TiNbMo4Ru2 (space group R-3m), (11-20) surface, 6.6 Å film by PBEsol -> surface energy γ 2.72 J m⁻²
Hf8Sn intermetallic (space group I4/mmm, No. 139), (100) surface plane, thickness t = 14.2 Å by vdW-DF-C09 (remark: doubtful: it includes the strain energy of another functional's geometry) -> surface energy γ 2.45 J m⁻²
Nb4B2SnS (space group P-6m2), (11-20) surface, 8.2 Å film by HSE06 (remark: doubtful: it includes the strain energy of another functional's geometry) -> surface energy γ 2.63 J m⁻²
Pd5Ni intermetallic (space group R32, No. 155), (10-10) surface plane, thickness t = 5.4 Å by vdW-DF2 (remark: doubtful: it includes the strain energy of another functional's geometry) -> surface energy γ 1.23 J m⁻²